First-principles data

- Li2B2Se5 (space group C2/c): the Wannier-Mott model (on r²SCAN's masses and permittivity) (remark: by the Wannier-Mott model) calculated exciton binding energy included in the optical gap 0.15 eV
- zinc-blende BP (space group F-43m): the Wannier-Mott model (on r²SCAN's masses and permittivity) (remark: by the Wannier-Mott model) calculated exciton binding energy included in the optical gap 0.03 eV
- La2Te2S (space group Cmc2_1): the Wannier-Mott model (on r²SCAN's masses and permittivity) (remark: by the Wannier-Mott model) calculated exciton binding energy included in the optical gap 0.10 eV
- K2ZnTe2 (space group P-4m2): the Wannier-Mott model (on r²SCAN's masses and permittivity) (remark: by the Wannier-Mott model) calculated exciton binding energy included in the optical gap 0.07 eV
- defect chalcopyrite zinc indium selenide: the Wannier-Mott model (on r²SCAN's masses and permittivity) (remark: by the Wannier-Mott model) calculated exciton binding energy included in the optical gap 0.03 eV
- BaMgSbF (space group P4/nmm): the Wannier-Mott model (on r²SCAN's masses and permittivity) (remark: by the Wannier-Mott model) calculated exciton binding energy included in the optical gap 0.08 eV
- In3AlN4 (space group Cm): the Wannier-Mott model (on r²SCAN's masses and permittivity) (remark: by the Wannier-Mott model) calculated exciton binding energy included in the optical gap 0.02 eV
- YAgTe2 (space group P-42_1m): the Wannier-Mott model (on r²SCAN's masses and permittivity) (remark: by the Wannier-Mott model) calculated exciton binding energy included in the optical gap 0.03 eV